Calculated properties

When the reaction TiF$_{4}$(g) + 16/3 SiH$_{4}$(g) → TiSi$_{2}$(s) + 1/3 SiHF$_{3}$(g) + 3 SiH$_{3}$F(g) + 6 H$_{2}$(g) is calculated with rev-vdW-DF2 (remark: this method missed its lab check, putting depositions too far uphill), the electronic energy change of the reaction, ΔE is -0.99 eV, the reaction free energy ΔG(T = 200 °C, p$_{i}$ = 1 bar for each gas) is -2.57 eV, the reaction free energy ΔG(T = 300 °C, p$_{i}$ = 1 bar for each gas) is -2.87 eV and the reaction free energy ΔG(T = 400 °C, p$_{i}$ = 1 bar for each gas) is -3.19 eV.
We ran r²SCAN on a $\mathrm{Ca_{Al}}$ center in ordered In$_{0.25}$Al$_{0.75}$P in P$\bar{4}$3m (ordered alloy) and found that its Ca–P nearest-neighbour bond length for charge 0 is 2.69 Å, its calcium displacement from the lattice site in the 0 charge state is 0.26 Å, its Ca–P nearest-neighbour bond length for charge -1 is 2.70 Å and its calcium displacement from the lattice site in the -1 charge state is 0.04 Å.
When SiH adsorbed on Si-terminated Mo3Si(110) precovered with 5.9 O per nm² (1.35 nm² cell) is calculated with r2SCAN+rVV10//rev-vdW-DF2 (remark: the same calculation in rev-vdW-DF2 missed its lab check on clean surfaces), the E$_{form}$ using SiH$_{4}$ gas and H$_{2}$ gas as references is -0.64 eV.
When a freestanding (100)-oriented film of rocksalt ZnO (Fm-3m, 8 cation layers thick) (double-sided adsorption, 4 H$_{2}$O per side per (2×2) cell of 36 Å²) is calculated with r2SCAN+rVV10 (remark: not checked against measurements; sensitive to the arrangement of H; the k-mesh can miss a band edge), the mean ionization potential (IP) of the top and bottom surfaces is 5.67 eV, the electron affinity referenced to the mean vacuum level of the two surfaces is 3.94 eV and the computed E$_{g}$ (counting any surface states) is 1.7 eV.
When a $\mathrm{Be_{Ta}}$ center in Ta$_{5}$N$_{6}$ in P6$_{3}$/mcm (lowest-energy inequivalent site) is calculated with r²SCAN (remark: not checked against measurements; the ideal crystal is unstable in this method), the dissolution energy of Be with elemental bulk Be and Ta as reference states is -0.12 eV.
We ran r2SCAN ΔSCF on r2SCAN+rVV10 geometries on an F atom (in F4W; bonded to W, and to Hf of the surface; F-W 2.25 Å, F-surface Hf 2.06 Å) of the adsorbed product of the step WF5* → WF4* + F* (earlier: WF6 dissociates at its bond to F) on bare ($\bar{1}$11) surface of monoclinic HfO$_{2}$ (surface concentration Γ = 0.76 nm⁻²) (remark: not checked against measurements; the product may have lower forms) and found that its chemical shift ΔE$_{b}$ of the fluorine 1s binding energy relative to fluorine bonded to tungsten in WF$_{6}$ vapour is -3.32 eV, its initial-state component of the F 1s binding energy shift with respect to F bound to W in gaseous WF$_{6}$ is -2.17 eV and its electronic relaxation part of the fluorine 1s XPS shift, referenced to F attached to W in WF$_{6}$ vapour is -1.15 eV.
We ran r2SCAN ΔSCF on HSE06 geometries on an O atom (bonded to 1 Ga at 1.84 Å, 2 Zn at 1.95 to 2.05 Å and 1 In at 2.21 Å; 3.0 Å from the defect's centre; 4.1 Å into the amorphous InGaZn4O7 from the interface) at C on O's site with added H (charge 0; spin moment 1 μB; 1.4 Å into the amorphous InGaZn4O7 from the interface) in a stack of amorphous InGaZn$_{4}$O$_{7}$ with an amorphous Al$_{2}$O$_{3}$ overlayer (remark: atoms' shifts narrowly missed their lab check; one small model of the interface; the mean of any spin-split line; includes a wider rearrangement of the stack; atoms move off their sites) and found that its O 1s BE shift (reference: mean peak position inside the amorphous InGaZn$_{4}$O$_{7}$, defect absent) is 0.42 eV.
We ran HSE on an N-vacancy–2H complex near the interface of a Si$_{3}$N$_{4}$ overlayer on the polar GaN faces (GaN(0001)/a-Si$_{3}$N$_{4}$, Ga face, interface 1, distance 1.5 Å into a-Si$_{3}$N$_{4}$) (remark: one site in one model) and found that its M$_{tot}$ (spin) for charge state -1 is 0.00 μ_B.
We ran LC-ωPBE-D3(BJ)/SMD//B3LYP-D4 with no outer waters and a literature proton hydration energy on the acid–base equilibrium [Al(C$_{2}$H$_{4}$NO$_{2}$)(H$_{2}$O)$_{4}$]²⁺ ⇌ H⁺ + [Al(C$_{2}$H$_{4}$NO$_{2}$)(OH)(H$_{2}$O)$_{3}$]⁺ in aqueous medium (ligand, in any protonation state: glycinate) (remark: the same calculation in ωB97M-V/SMD missed its lab check; the method's mean absolute error on like measurements is 4.1 log units) and found that its dissociation constant (pKa, 25 °C) is 1.4.
We ran PBEsol on r2SCAN+rVV10 geometries on a free-standing (10$\bar{1}$0) film of 4 cation layers cut from hexagonal (P-3m1) La$_{2}$O$_{3}$ (2 H$_{2}$O adsorbed per side per 48 Å², (2×1) surface unit cell, indices of the 3.9 × 3.9 × 6.1 Å bulk cell) (remark: not checked against measurements; sensitive to the arrangement of H) and found that its size of the vacuum-level shift from one face to the other is 0.24 eV.
When the first intermediate in the aqueous cleavage of the Si-O bond of Si(CH3)2(OH)-OSiH3 (a cluster model of a low-k organosilicate) by H2PO4⁻ (3 further explicit waters, etchant at 1 mol/L, associative path; at this point: adduct) is calculated with ωB97M-V/SMD//B3LYP-D4, the WBI(Si–O_leaving) is 0.52, the IAO charge on the central Si atom is 1.65 e and the IAO charge q(O) of the leaving atom is -1.02 e.
We ran harmonic transition-state theory on rev-vdW-DF2 on the reaction cyclo[CH2CH2CHCHCH]* → CpH* + H* on Si-terminated ZrSi2(021) (axes c < a < b) (remark: this method missed its lab check on barriers) and found that its log10(k$_{f}$/s⁻¹) at 200 °C is 3.0, its log10(k$_{f}$/s⁻¹) at 300 °C is 4.8, its log10(k$_{f}$/s⁻¹) at 400 °C is 6.0 and its log₁₀(k_−1/s⁻¹), reverse step, per site with θ = 1 for each reacting adsorbate, T = 300 °C is 2.9.
When the reaction Al(C2H5)(Cp)* → Al(C2H5)* + (Cp)* on Al-terminated Ni2Al3(10-11) is calculated with rev-vdW-DF2 (remark: this method puts whole depositions too far uphill; an adsorbate's ring lies on the surface, and has nearly left its metal), the Δ$_{r}$E for separately adsorbed species is -0.61 eV.
We ran HSE06 on r2SCAN geometries on an O atom (bonded to 3 In and 1 Ga at 2.05 to 2.32 Å) in In-Ga-Zn oxide (amorphous, 3:1:1 metal atomic ratio) (non-defective cell, melt-quench realization 5) (remark: such values missed their lab check; a learned potential made the glass; the sign means little, as η is near 1) and found that its C_Q(¹⁷O) is 2.83 MHz.
When Sb on Si's site near the interface of SiO2 on Si3N4 (1.3 Å into the amorphous SiO2 from interface 2, at a site bonded to 1 N + 3 O) is calculated with HSE (remark: one site in one model), the M$_{tot}$ (spin) for charge state +1 is 0.00 μ_B, the shortest bond length of the Sb atom, to O, charge state +1 is 1.865 Å and the intrinsic atomic orbital charge, Sb atom, q = +1 is 2.28 e.
When the band of the Si-O stretch of O bonded to Hf and Si (one mode per cell) at the reacting site after the step O-H* + Hf(NMe2)4 → O-Hf(NMe2)3* + HNMe2 on β-Si$_{3}$N$_{4}$(0001) surface terminated with 6.0 OH and 6.0 NH per nm² (in-plane cell area of 1.5 nm²) is calculated with GGA-PBEsol (remark: not checked against measurements; the product may have lower forms; rough, from few k-points), the infrared band strength per cell, summed over the two in-plane axes is 73 km/mol.